First-principles data

- BiSbSeTe2, atomically thin sheet, bilayer, 0° twist, Te atop Bi: HSE06@PBE calculated bandgap energy 0.7 eV